[r2SCAN] Pd5PtZn4 (space group P4/mmm, no. 123): plasma frequency = 6.14 eV, rms Fermi velocity = 8.33 ×10⁵ m/s, resistivity times mean free path = 11.2 ×10⁻¹⁶ Ω m², lowest plasma frequency = 6.10 eV, highest plasma frequency = 6.22 eV, resistivity times mean free path along best axis = 10.8 ×10⁻¹⁶ Ω m²